First-principles data

At the DFT (r2SCAN) level, intermetallic MgTiRhZn in No. 216 shows an atomic volume of 15.1 Å3/atom.